First-principles data

HoIr3B2 in P6/mmm by DFT-r2SCAN → mean atomic volume 13.3 Å^3/atom